When the Zr-Nb-Mo compound Zr₂NbMo₅ (C2/m) is calculated with MACE-MPA-0 (machine-learned potential), the formation energy per atom is 0.04 eV/atom.
We ran r²SCAN on the lanthanum ruthenium copper carbide LaRu₂Cu₂C (P4/mmm) and found that its formation energy per atom is -0.12 eV/atom.
We ran GGA-PBEsol on the strontium magnesium sulfide SrMg₄S₅ (C2/m) and found that its formation energy per atom is -1.59 eV/atom.
We ran LDA on Al2LaZn3 (P6/mmm) and found that its formation energy per atom is -0.28 eV/atom.
We ran SCAN+rVV10 on TaNb₂Te₆H₃ (Cm) and found that its formation energy per atom is -0.48 eV/atom.
When the hafnium chromium nitride Hf₂CrN (P3̄m1) is calculated with PET-OMat-S (machine-learned potential), the formation energy per atom is -0.69 eV/atom.
When Mg₂Sb₂O₇ (C2/m) is calculated with SCAN+rVV10, the formation energy per atom is -2.06 eV/atom.
We ran GGA-PBEsol on Sr₂MgO₂ClBr (I4mm) and found that its formation energy per atom is -2.63 eV/atom.
When the Au-Li compound AuLi₃ (Pm3̄m) is calculated with SCAN, the formation energy per atom is -0.47 eV/atom.
When L12 Pt₃Pd is calculated with r²SCAN, the formation energy per atom is -0.03 eV/atom.
When CoSiO₃ (Pmma) is calculated with rVV10 (remark: doubtful: the cell isn't fully relaxed), the formation energy per atom is -1.94 eV/atom.
We ran HSE on the scandium titanium phosphide ScTiP (P4/nmm) (remark: doubtful: it includes the strain energy of another functional's geometry) and found that its formation energy per atom is -1.26 eV/atom.
When Hf₂ZrS₂Te₃Se (Cm) is calculated with HSE06+D3(BJ) (remark: doubtful: it includes the strain energy of another functional's geometry), the formation energy per atom is -1.36 eV/atom.
When the Cr-Rh compound CrRh₄ (I4/mmm) is calculated with GGA-PBEsol, the formation energy per atom is -0.05 eV/atom.
We ran r²SCAN on the Cd-Co-Al compound CdCo₃Al₂ (P4/mmm) and found that its formation energy per atom is -0.18 eV/atom.
When the calcium zirconium sulfide Ca₆ZrS₈ (Fm3̄m) is calculated with SCAN, the formation energy per atom is -2.34 eV/atom.